Calculated properties

r²SCAN predicts that monoclinic ordered Sr0.5Ca0.5BiF5 in No. 5 (remark: doubtful: the cell and its end members may not have kept one structure) has a ΔE_mix vs. C2/c SrBiF5 and C2/c CaBiF5 of 2.224 meV per atom.